HSE06 hybrid DFT predicts that aluminum telluride (AlTe) (space group I4/mcm, #140) has a calculated band gap of 0.0 eV.

r²SCANh gives ordered Mg0.75Zn0.25O (space group Pm, #6) a calculated smallest direct gap of 4.080 eV.

PET-OMat-S (machine-learned potential) gives Ruddlesden-Popper Sr3Fe2O6 (space group I4/mmm, #139) (+1.5% shear strain between [001] and [110]) (remark: not the ground state) a lowest optical phonon at the zone centre (negative if imaginary) of 78.84 cm⁻¹.

r²SCAN+D3(BJ) gives RbLiHgTe (space group F-43m) a calculated band gap of 1.8 eV.

PET-OMAD-S (machine-learned potential) predicts that LaMo2Si2C (space group P4/mmm, #123) (remark: without LO-TO splitting) has a highest zone-center phonon of 583 cm-1.

DFT (PBEsol) gives ordered Ge0.5Si0.5C (space group P-4m2, #115) (+2.4% biaxial strain in the (001) plane) an energy relative to the unstrained cell of 14.84 meV/atom and a mean in-plane stress, positive in tension of 8.738 GPa.

AM05 gives the Zr-Au-Ga compound Zr2AuGa (space group P4/mmm, #123) a formation energy of -0.6 eV/atom.

r2SCAN meta-GGA predicts that In2Ga3As4Sb (space group R3m) (-1% biaxial strain in the (0001) plane) has an energy relative to the unstrained cell of 2.143 meV/atom and a mean in-plane stress, positive in tension of -1.322 GPa.

SCAN+rVV10 predicts that radium selenide (RaSe) (space group Fm-3m, #225) (on the lattice of RaTe) has a calculated smallest direct gap of 2.323 eV.

DD-r²SCANH gives ordered InSe0.5S0.5 (space group Cm, #8) (-1% uniaxial strain along [010]) a calculated smallest direct gap of 2.291 eV.

DFT (PBEsol) gives zincblende BeSe (at 10 GPa) a volume of 15 Å³/atom.

DFT (PBEsol) gives beryllium manganese selenide (BeMn3Se4) (space group Cm, #8) a volume of 21 Å³/atom.